Calculated properties

HSEsol run on In7Sn3 [P63mc], Ga at the In position (Ga(In)) (6-fold site), 1 out of 28 finished: DOS near E_F (about ±0.4 eV) = 0.448 states/eV per atom
r2SCAN run on BaAu3Si [P21/m], Pb at the Si position (Pb(Si)), 1 out of 6 finished: DOS near E_F (about ±0.4 eV) = 0.347 states/eV per atom
r2SCAN run on Ta8Pt [Fmmm], W at the Ta position (W(Ta)) (next to 8 Ta), 1 out of 32 finished: DOS near E_F (about ±0.4 eV) = 0.818 states/eV per atom
HISS run on BaRh3Ge2 [Imma] finished: DOS near E_F (about ±0.4 eV) = 0.292 states/eV per atom